Q: What does DFT (PBEsol) give for tetragonal SmCoGe (space group P4/nmm)?
A: The volume is 18.4 Å3/atom.

Q: What does PET-OMat-S (machine-learned potential) give for monoclinic Ba₆Se₄S (space group C2/m) (biaxially strained by -1% in the (100) plane)?
A: The volume is 39.1 Å3/atom.

Task: estimate the vdW-DF3-opt2 result for ZrSnS2Se2 (space group C2/m).
Answer: volume 24.4 Å3/atom

Task: estimate the AM05 result for trigonal AuPd₂CoSn₂ (space group P3m1).
Answer: volume 16.0 Å3/atom

Q: What does PET-OMAD-S (machine-learned potential) give for CaZrN2 (space group I41/amd)?
A: The volume is 12.9 Å3/atom.

Task: estimate the DFT (PBEsol) result for monoclinic ordered Rb₁.₅K₀.₅MgPb (space group Pm).
Answer: volume 41.7 Å3/atom

Task: estimate the HSE06 hybrid DFT result for CaCoIn (space group Pnma) (at 1.5 GPa).
Answer: volume 20.1 Å3/atom

Task: estimate the r2SCAN meta-GGA result for K2N2Cl (space group C2/m).
Answer: volume 23.4 Å3/atom